First-principles data

At the HSE06 on r²SCAN geometries level, an In atom (neighbours O at 2.10, 2.12, 2.16, 2.23, 2.24 and 2.41 Å; nearest metal Zn at 2.95 Å; 4.71 Å from the defect) at an O vacancy (charge +1; the missing O was bonded to 1 Ga and 3 Zn; nearest metals Ga at 1.8 Å, Zn at 2.1 Å, Zn at 2.9 Å, Zn at 3.1 Å and Ga at 3.3 Å) in a-InGaZnO<sub>4</sub> (cooling rate 3 K/ps) (remark: a learned potential made the glass; it may ionize in a larger cell; this form is never the stable one in HSE06) shows a net s spin on the atom (in its PAW sphere) of 0.002 electrons, a net p spin on the atom (in its PAW sphere) of 0.001 electrons and a net d spin on the atom (in its PAW sphere) of 0.000 electrons.